{"formula": "PbSnO2", "sg": "#11", "case": "nanosheet, 1 layer thick", "xc": "rev-vdW-DF2", "cleavage energy [J m⁻²]": 0.35}
{"formula": "Ge2SSe", "sg": "#26", "case": "nanosheet, thickness of 2 layers", "xc": "LDA", "cleavage energy [J m⁻²]": 0.48}
{"formula": "WSeTe", "sg": "#186", "case": "nanosheet, thickness of 3 layers", "xc": "CHGNet 0.3.0+D3(BJ) (machine-learned potential)", "cleavage energy [J m⁻²]": 0.64}
{"formula": "ZrSSe", "sg": "P3m1", "case": "sheet, 1 layer", "xc": "rev-vdW-DF2", "cleavage energy [J m⁻²]": 0.32}
{"formula": "FeCoTe2", "sg": "#115", "case": "nanosheet, thickness of 2 layers", "xc": "rev-vdW-DF2", "remark": "doubtful", "cleavage energy [J m⁻²]": 0.46}
{"formula": "1T-HfS2", "sg": "#164", "case": "nanosheet, thickness of 5 layers", "xc": "PET-OMAD-S+D3(BJ) (machine-learned potential)", "cleavage energy [J m⁻²]": 0.70}
{"formula": "BiSbTe3", "sg": "#12", "case": "nanosheet, 1 layer thick", "xc": "r2SCAN+D3(BJ)", "cleavage energy [J m⁻²]": 0.32}
{"formula": "Sn2S3Se", "sg": "#6", "case": "nanosheet, thickness of 2 layers", "xc": "LDA", "remark": "doubtful: it includes the strain energy of another functional's geometry", "cleavage energy [J m⁻²]": 0.18}